DFT (r2SCAN) run on WCoCu (space group Imm2), on the lattice of WCoPt finished: mean nearest-neighbour distance = 2.629 Å, ⟨d⟩ from the Cu site to its 12 NNs = 2.691 Å
DFT (r2SCAN) run on MgCu2Zn (space group Cmmm), using the MgPd2Zn cell parameters finished: mean nearest-neighbour distance = 2.678 Å, ⟨d⟩ from the Cu site to its 12 NNs = 2.775 Å
DFT (r2SCAN) run on AgAu5Cd2 (space group I4/mmm), using the AgAu5In2 cell parameters finished: mean nearest-neighbour distance = 2.921 Å, ⟨d⟩ from the Cd site to its 12 NNs = 2.970 Å
DFT (r2SCAN) run on BaPtSb2 (space group P2/m), using the BaPtAs2 cell parameters finished: mean nearest-neighbour distance = 2.704 Å, ⟨d⟩ from the Sb site to its 3 NNs = 2.675 Å
DFT (r2SCAN) run on TaMo4 (space group I4/m), +3.6% biaxial strain in the (001) plane, other dimensions held finished: mean nearest-neighbour distance = 2.803 Å, shortest bond length from Mo to its first coordination sphere = 2.793 Å, maximum first-shell Mo–neighbour separation r_max = 2.844 Å
DFT (r2SCAN) run on Ba2AuBi (space group Fm-3m), using the Ba2AuSb cell parameters finished: mean nearest-neighbour distance = 3.580 Å, ⟨d⟩ from the Bi site to its 8 NNs = 3.580 Å
DFT (r2SCAN) run on Sc4AlGa3 (space group Cm) (remark: doubtful: two programs disagree under PBEsol) finished: mean nearest-neighbour distance = 2.721 Å, cell length a = 7.267 Å
rVV10 run on Sc2AsPSe8 (space group P1), using the Au2AsPSe8 cell parameters finished: mean nearest-neighbour distance = 2.403 Å, ⟨d⟩ from the Sc site to its 4 NNs = 2.722 Å
r2SCAN+rVV10 run on SrIn2I4 (space group C2/m), -2.4% biaxial strain in (010), no Poisson relaxation finished: mean nearest-neighbour distance = 3.195 Å, shortest bond length from I to its first coordination sphere = 3.199 Å, maximum first-shell I–neighbour separation r_max = 3.572 Å
DFT (r2SCAN) run on 15R-zinc sulfide, [1-100] axis strained by -4.5%, remaining dimensions unchanged finished: mean nearest-neighbour distance = 2.292 Å, shortest bond length from S to its first coordination sphere = 2.291 Å, maximum first-shell S–neighbour separation r_max = 2.308 Å
DFT (r2SCAN) run on Pb2Hg2ZnS5 (space group I-4m2), using the Cd2Hg2ZnS5 cell parameters finished: mean nearest-neighbour distance = 2.477 Å, ⟨d⟩ from the Pb site to its 4 NNs = 2.702 Å
DFT (r2SCAN) run on InGa4P5 (space group R3m), [0001] axis strained by +2%, remaining dimensions unchanged finished: mean nearest-neighbour distance = 2.400 Å, shortest bond length from Ga to its first coordination sphere = 2.378 Å, maximum first-shell Ga–neighbour separation r_max = 2.398 Å
DFT (r2SCAN) run on NbNi2Cu (space group P4/mmm), using the NbIr2Cu cell parameters finished: mean nearest-neighbour distance = 2.691 Å, ⟨d⟩ from the Ni site to its 12 NNs = 2.733 Å
DFT (r2SCAN) run on MgTi2Ta (space group Cmmm), on the lattice of MgSc2Ta finished: mean nearest-neighbour distance = 2.917 Å, ⟨d⟩ from the Ti site to its 12 NNs = 3.159 Å
DFT (r2SCAN) run on Cd2Zn4SeS5 (space group P1), [001] axis strained by +3%, remaining dimensions unchanged finished: mean nearest-neighbour distance = 2.396 Å, shortest bond length from S to its first coordination sphere = 2.339 Å, maximum first-shell S–neighbour separation r_max = 2.579 Å
DFT (r2SCAN) run on AlAs (aluminum arsenide), [001], [110] shear strain component = +1.5% finished: mean nearest-neighbour distance = 2.451 Å, shortest bond length from Al to its first coordination sphere = 2.451 Å, maximum first-shell Al–neighbour separation r_max = 2.466 Å
DFT (r2SCAN) run on L12 NiPt3 (space group Pm-3m) finished: mean nearest-neighbour distance = 2.724 Å, cell length a = 3.852 Å, ⟨d⟩ from the Ni site to its 12 NNs = 2.724 Å
DFT (r2SCAN) run on In3AlP3Sb (space group R3m), [0001], [11-20] shear strain component = +3.38% finished: mean nearest-neighbour distance = 2.551 Å, shortest bond length from Sb to its first coordination sphere = 2.651 Å, maximum first-shell Sb–neighbour separation r_max = 2.727 Å
DFT (r2SCAN) run on MnNi5 (space group Cmmm), on the lattice of TaNi5 finished: mean nearest-neighbour distance = 2.497 Å, ⟨d⟩ from the Mn site to its 12 NNs = 2.547 Å
DFT (r2SCAN) run on TaPdGe2 (space group P4/nmm), using the TaCuGe2 cell parameters finished: mean nearest-neighbour distance = 2.590 Å, ⟨d⟩ from the Pd site to its 8 NNs = 2.564 Å
DFT (r2SCAN) run on Cu2HgSnTe4 (space group I-42m), +2.25% shear strain between [110] and [001] finished: mean nearest-neighbour distance = 2.640 Å, shortest bond length from Hg to its first coordination sphere = 2.846 Å, maximum first-shell Hg–neighbour separation r_max = 2.848 Å
DFT (r2SCAN) run on LaNbO4 (lanthanum niobate) (space group P2/c), using the LuNbO4 cell parameters finished: mean nearest-neighbour distance = 1.941 Å, ⟨d⟩ from the La site to its 8 NNs = 2.359 Å
DFT-PBEsol run on hexagonal lithium phosphide (space group P63/mmc) (remark: doubtful) finished: mean nearest-neighbour distance = 2.458 Å
DFT (r2SCAN) run on Mn2P (space group I4/mcm), +1.2% shear strain between [001] and [110] finished: mean nearest-neighbour distance = 2.256 Å, shortest bond length from P to its first coordination sphere = 2.254 Å, maximum first-shell P–neighbour separation r_max = 2.403 Å